DFT results

Task: estimate the HISS result for a sheet of Zr2TaSnSe8 (Pm) (2 layers).
Answer: N(E) within ~0.2 eV of E_F 0.210 states/eV per atom

Q: What does r²SCAN give for FeRh2Pt (I-4m2)?
A: The N(E) within ~0.2 eV of E_F is 0.962 states/eV per atom, the mean carrier speed at the Fermi energy is 2.949 10⁵ m/s, the DOS spin polarization near E_F is 17.66 % and the largest atomic spin magnetic moment is 3.353 μB.

Q: What does HSE06 give for Ti3Ta2Ru4Co (P4mm)?
A: The N(E) within ~0.2 eV of E_F is 0.687 states/eV per atom.

Q: What does LDA give for ordered SrMg0.5Zn0.5(110) surface (P4/mmm) (11.0 Å film) (remark: doubtful)?
A: The N(E) within ~0.2 eV of E_F is 0.971 states/eV per atom.

Task: estimate the LDA (VWN) result for SrRhCoSi2(100) surface (I-4m2) (4.0 Å film).
Answer: N(E) within ~0.2 eV of E_F 0.772 states/eV per atom

Task: estimate the HSE12s result for ScAgZn2(110) surface (Fm-3m) (18.0 Å film).
Answer: N(E) within ~0.2 eV of E_F 0.302 states/eV per atom

Task: estimate the r²SCAN result for a (11-20) film of Ti2SnN (about 8 Å thick (on the ordered crystal's own axes), with Ge for the outermost Sn).
Answer: N(E) within ~0.2 eV of E_F 0.557 states/eV per atom, DOS spin polarization near E_F -1.53 % and largest atomic spin magnetic moment 0.267 μB

Task: estimate the GGA-PBEsol result for CaY2As2(101) surface (P4/mbm) (10.5 Å film).
Answer: N(E) within ~0.2 eV of E_F 0.564 states/eV per atom

Task: estimate the AM05 result for LaZr2Ga2(100) surface (I4/mmm) (4.3 Å film).
Answer: N(E) within ~0.2 eV of E_F 1.571 states/eV per atom

Q: What does BEEF-vdW give for TaRh2Al(110) surface (P4/mmm) (6.1 Å film) (remark: doubtful)?
A: The N(E) within ~0.2 eV of E_F is 0.663 states/eV per atom.

Q: What does GGA-PBEsol give for Cd6SSe5(010) surface (Cmmm) (16.8 Å film)?
A: The N(E) within ~0.2 eV of E_F is 0.271 states/eV per atom.

Q: What does r²SCAN give for the (001) surface of Pd5Ag2 (C2/c) (7.1 Å film)?
A: The N(E) within ~0.2 eV of E_F is 1.500 states/eV per atom.